Simulation summary

## HCOO adsorbed on Mo(110)
rev-vdW-DF2 results
closest O(ads)–Mo(surf) contact: 2.15 Å
closest C(ads)–Mo(surf) contact: 2.26 Å
maximum O-C bond length within the adsorbate: 1.37 Å
intramolecular C–H bond length of the adsorbed species: 1.10 Å